Computed values

According to hybrid DFT (HSE06), Cs3Au3Bi2 in R-3m, #166 has a computed energy gap of 1.63 eV.